Within DFT-r2SCAN, Hf4CuGa3 in No. 25 is found to have an interband ε2 (0.5 eV) of 46, an interband ε2 (0.75 eV) of 40, an interband ε2 (1 eV) of 29, an interband ε2 (1.25 eV) of 24, an interband ε2 (1.5 eV) of 18 and an interband ε2 (2 eV) of 11.
Within DFT-r2SCAN, ScZr2Rh in No. 99 is found to have a reflectance (450 nm) of 52 %, a reflectance (550 nm) of 56 %, a reflectance (633 nm) of 58 % and a reflectance (650 nm) of 59 %.
Ni3Zn2Ga in P4/mmm was studied in DFT-r2SCAN, where its unscreened plasma energy of free electrons equals 6.05 eV, its least unscreened plasma energy over polarisations equals 5.27 eV, its lowest plasmon equals 15.21 eV, its plasmonic quality −ε1/ε2 at 633 nm equals 0.58, its sunlight absorbed by an opaque piece equals 38 % and its daylight through a 10 nm film equals 39 %.
Within DFT-r2SCAN, Ra2GdAmO6 in No. 225 is found to have a volume of 17.1 Å³ per atom.
Sr2Pt3AuBi4 in No. 115 was studied in r²SCAN+rVV10, where its mean Bader basin volume (Sr) equals 20.6 Å³, its mean Bader basin volume (Pt) equals 28.1 Å³, its mean Bader basin volume (Au) equals 26.1 Å³ and its mean Bader basin volume (Bi) equals 26.6 Å³.
The 119Sn Mössbauer spectrum of Sr2Zn4SnGe3 in No. 115 was studied in DFT-r2SCAN, where its isomer shift against CaSnO3 or SnO2 (Sn) equals 2.12 mm/s, its quadrupole splitting (Sn) equals 1.50 mm/s, its field gradient Vzz (Sn) equals -18.0 ×10²¹ V/m² and its field gradient's asymmetry (Sn) equals 0.00.
ScPtGaGe in No. 38 was studied in DFT-r2SCAN, where its volume equals 16.9 Å³ per atom.
C26H32Cl2MnN4O2 in P-1 was studied in DFT-HSE06, where its calculated band gap equals 3.93 eV.
SrPdAu4In in I-4m2 was studied in DFT-r2SCAN, where its states at the Fermi level per eV per atom of its element (Sr 4d) equals 0.50, its states at the Fermi level per eV per atom of its element (Pd 4d) equals 0.60, its states at the Fermi level per eV per atom of its element (Au 5d) equals 0.091, its states at the Fermi level per eV per atom of its element (In 5s) equals 0.080 and its states at the Fermi level per eV per atom of its element (In 5p) equals 0.50.
Within r²SCAN+rVV10, C2H5CdN3O5S in No. 2 is found to have an electrons per atom (filled shells, N 2p) of 3.6, a band centre from the valence band top (filled shells, N 2p) of -4.70 eV, an electrons per atom (filled shells, H 1s) of 0.5, a band centre from the valence band top (filled shells, H 1s) of -6.90 eV, an electrons per atom (filled shells, S 3p) of 1.2 and a band centre from the valence band top (filled shells, S 3p) of -5.80 eV.
Within DFT-r2SCAN, CoPt2Zn in P4/mmm is found to have a field gradient Vzz (Co) of -6.22 ×10²¹ V/m², a field gradient's asymmetry (Co) of 0.00, a quadrupole coupling size (Co) of 63.1 MHz, a highest NQR line (Co) of 13.5 MHz, a field gradient Vzz (Zn) of -2.18 ×10²¹ V/m² and a field gradient's asymmetry (Zn) of 0.00.
Ba3Mg2Cu2P4 in No. 164 was studied in DFT-r2SCAN, where its electrons per atom (filled shells, Ba 5p) equals 6.0, its band centre from the valence band top (filled shells, Ba 5p) equals -13.66 eV, its electrons per atom (filled shells, Cu 3d) equals 9.8, its band centre from the valence band top (filled shells, Cu 3d) equals -2.93 eV, its electrons per atom (filled shells, P 3p) equals 4.8 and its band centre from the valence band top (filled shells, P 3p) equals -2.52 eV.